Simulation summary

SiGe (F-43m) at 6.25% Zn occupancy of the Si site (1.5×10²¹ Zn atoms per cm³) (chemically ordered alloy, periodic neutral impurities, r2SCAN lattice of the undoped host, spin-orbit coupling neglected) was studied in HSE06 on r2SCAN geometries (remark: this method missed its lab check), where its rigid-band m*$_{opt}$ of the dopant-free host at matched hole concentration equals 0.388 mₑ and its unscreened intraband plasma energy ħω_p of the dopant-free host with the Fermi level rigidly shifted to the same hole density equals 3.23 eV.